DFT results

Q: What does HSE06 on r2SCAN geometries give for an O atom (bonded to 1 In and 2 Ga; 3.25 Å from the defect) at an O vacancy (charge +2; the missing O was bonded to 2 In and 1 Ga; nearest metals Ga at 2.0 Å, Ga at 2.4 Å, In at 2.4 Å, In at 3.0 Å and Ga at 3.0 Å) in amorphous In-Ga-Zn oxide (In:Ga:Zn = 1:3:2) (remark: such values missed their lab check; a learned potential made the glass; includes a lasting rearrangement of the glass)?
A: The ¹⁷O quadrupolar coupling constant C_Q is 6.03 MHz.

Q: What does r2SCAN+rVV10 give for the etch step (*N)2(*NH)SiF + HF(g) → (*N)2SiF2···*NH2 (HF adding across the Si-N back bond (to *NH), with a neighbouring group of the surface as the proton's relay) on β-Si3N4(0001) with 6.0 OH and 6.0 NH per nm² (1.50 nm² cell) (remark: the surface is metastable, as it has a lower form)?
A: The ΔE_ZPE, adsorbed reactant to TS is -0.03 eV, the zero-point vibrational energy (ZPVE) contribution to the transition state energy relative to isolated reactants is 0.06 eV, the ZPE correction to E_ads (before reaction) is 0.09 eV and the zero-point energy difference, product minus isolated reactants is 0.15 eV.

Task: estimate the transition-state theory on HSE06-D3(BJ)//r2SCAN+rVV10 result for the reaction Ru(cymene)(chd) → C16H21Ru* + H* (by C-H scission; Ru(cymene)(chd) = (1,3-cyclohexadiene)(p-cymene)ruthenium) on Cu2O(100) with 5.6 bridging OH per nm² (a model of copper's native oxide) (1.43 nm² cell, gas at 10 Pa) (remark: r2SCAN+rVV10 missed its lab check on sticking probabilities; a by-product's leaving isn't counted; a lower path may exist; crowded by its periodic images; the product can fall back, so it assumes a further step that takes 1 s; with estimated vibrations).
Answer: log10 of the net turnover frequency in s⁻¹ at 150 °C, neglecting competing reactions -21.3, log10 of the net turnover frequency in s⁻¹ at 250 °C, neglecting competing reactions -18.9, log10 of the net turnover frequency in s⁻¹ at 350 °C, neglecting competing reactions -18.5 and log10 of the net turnover frequency in s⁻¹ at 450 °C, neglecting competing reactions -18.2

Q: What does r²SCAN give for a Ta atom occupying a Hf lattice site in monoclinic HfO₂ in P2₁/c (q = +1) (remark: such values missed their lab check, which had only other elements; the frozen core may make Hf's shifts 10 to 20% too large)?
A: The initial-state Hf 4f BE shift vs. pristine bulk (one atom, 3.3 Å from defect center) is 0.27 eV, the initial-state Hf 4f ΔBE referenced to the defect-free host (1 atom, distance to defect center 3.4 Å, algebraic minimum over 2 nonequivalent sites at that distance) is 0.18 eV, the mean Hf 4f BE shift vs. defect-free bulk in the initial-state approximation (2 atoms 3.4 Å from the defect centre, higher-valued of 2 groups at this distance) is 0.25 eV, the mean initial-state Hf 4f binding energy shift of 2 atoms at 3.5 Å from the defect centre, relative to the pristine crystal is 0.18 eV, the initial-state Hf 4f BE shift vs. pristine bulk (one atom, 3.6 Å from defect center) is 0.20 eV and the initial-state Hf 4f BE shift vs. pristine bulk (one atom, 3.9 Å from defect center) is 0.29 eV.

Task: estimate the rev-vdW-DF2//r2SCAN+rVV10 result for HF on InP(100) (2×2) with P dimers each bearing a single H (non-dissociative adsorption, θ = 0.72 nm⁻²) (remark: not checked against measurements).
Answer: adsorption energy (negative if bound) -0.32 eV

Task: estimate the r2SCAN+rVV10 result for a (0001) slab in vacuum with 2 cation layers cleaved from bulk wurtzite ZnO (space group P6_3mc) (2×2 cell, with 1 × (O²⁻ added on the positive face and O²⁻ taken off on the negative face) per 36 Å² cell, faces named by its polarization as cut) (remark: not checked against measurements; the film left that phase as it relaxed, and what it became depends on the search; the phase may yet survive in DFT).
Answer: mean M–(μ_3-O) bond distance on the face with positive bound charge 1.87 Å, mean Bader charge qB of μ_3-O at the surface on the positive side of the polarization -1.24 e, mean M–(μ_4-O) bond distance on the face with positive bound charge 1.98 Å and mean Bader charge qB of μ_4-O at the surface on the positive side of the polarization -1.27 e

Task: estimate the ωB97M-V//ωB97X-D3(BJ) result for the gas-phase dissociation AlMe2(OEt)⁻ → AlMe2 + OEt⁻ (remark: not checked against measurements; the ion is at best metastable).
Answer: ΔE_diss(0 K) 3.28 eV

Q: What does r2SCAN-D4//ωB97X-D3(BJ) give for the reaction CF₃CF=CH₂(g) + e⁻ → CF₃CCH₂⁺(g) + F⁻(g) + e⁻ (parent molecule: 2,3,3,3-tetrafluoropropene) (remark: not checked against measurements)?
A: The thermodynamic threshold (T = 0 K) is 11.16 eV.

Task: estimate the HSE06 on r2SCAN geometries result for an O atom (bonded to 2 In and 2 Zn; 3.20 Å from the defect) at interstitial H (charge +1; as a hydroxyl; nearest metals Zn at 2.2 Å, Zn at 2.5 Å, In at 2.6 Å, In at 2.8 Å and In at 2.8 Å) in amorphous In-Ga-Zn oxide (In:Ga:Zn = 1:1:2) (remark: such values missed their lab check; a learned potential made the glass).
Answer: ¹⁷O quadrupolar coupling constant C_Q -2.86 MHz

Q: What does optB88-vdW//rev-vdW-DF2 give for the reaction Rh(MeCp)* → Rh* + (MeCp)* on Rh(111) (remark: this method puts whole depositions too far uphill)?
A: The reaction energy at infinite separation of the adsorbed species is 0.24 eV.

Task: estimate the RPBE//r2SCAN+rVV10 result for the reaction Ni* + Cl* + CF3COOH(g) → Ni(CF3COO)* + HCl(g) at a top Ni atom (originally bonded to 5 Cl) on NiCl2(10-14) (1.44 nm² cell) (remark: not checked against measurements).
Answer: ligand-uptake reaction energy 0.78 eV

Task: estimate the RPBE ΔSCF on r2SCAN+rVV10 geometries result for an N atom (in C8H25MoN4; bonded to 2 C and Mo; N-C 1.45 Å, N-Mo 2.02 Å) of reacted Mo(NMe2)4 (turned into C8H25MoN4 (with H from the slab, on Ru)) on Ru(0001) fully covered with fcc-site H (adsorption density 0.99 nm⁻²) (remark: its lab check passed, but had no case like this; other products may be lower).
Answer: EB(N 1s) (EF = 0, calibrated to one experimental line) 397.64 eV

Task: estimate the ωB97M-V//r2SCAN+rVV10 result for the reaction O-[C4H12NSi]* + HfCl4 → O-HfCl3* + [C4H12NSi]Cl at a full inhibitor layer of bis(dimethylamino)dimethylsilane (bound by SiMe2(NMe2)2 + H* → SiC4H12N* + C2H7N; 2.1 per nm²), less one molecule per cell, on amorphous SiO2 with 4.1 OH per nm² (1.45 nm² cell) (remark: not checked against measurements; one patch of a glass that a learned potential made; the reference layer relaxed to a lower form; the slab has a lower form).
Answer: transition-state energy referenced to the reactants at infinite separation 0.57 eV, activation barrier from the adsorbed state 1.97 eV, reaction energy before product desorption, relative to the separated reactants -0.38 eV and energy of the separated products relative to the separated reactants -0.01 eV

Q: What does HSE06 on r2SCAN geometries give for an In atom (bonded to 5 O; 1.97 Å from the defect) at an O vacancy (charge +2; the missing O was bonded to 2 In, 1 Ga and 1 Zn; nearest metals In at 2.0 Å, Zn at 2.1 Å, Ga at 2.3 Å, In at 2.8 Å and In at 2.8 Å) in a-InGaZnO₄ obtained at a quenching rate of 3 K ps⁻¹ (remark: such values missed their lab check, which had only other elements; a learned potential made the glass; includes a lasting rearrangement of the glass; the sign means little, as η is near 1)?
A: The C_Q(¹¹⁵In) is -170 MHz.

Q: What does r2SCAN with HSE06 band edges give for a Ga atom occupying a Te lattice site in α-TeO₂ in P4₁2₁2 (remark: a lower state may be missing; the carriers may be the host's own; a charge may not be stable; the host's gap may be too narrow; the carriers probably lie mostly on the host's atoms)?
A: The charge-state transition level (−3/−1) referenced to the VBM is 3.76 eV and the charge-state transition level (−3/−1) under the CBM is 0.40 eV.

Q: What does scalar-relativistic r2SCAN give for a pair of neutral B and Xe atoms in vacuum (lowest-energy state found, ratio of the interatomic potential to the unscreened nuclear repulsion) (remark: not checked against measurements)?
A: The screening function at an interatomic distance of 1.6 Å is 0.00265, the screening function at an interatomic distance of 1.8 Å is 0.00146, the screening function at an interatomic distance of 2 Å is 0.000774, the screening function at an interatomic distance of 2.2 Å is 0.000393, the screening function at an interatomic distance of 2.4 Å is 0.000180 and the screening function at an interatomic distance of 2.6 Å is 6.41e-05.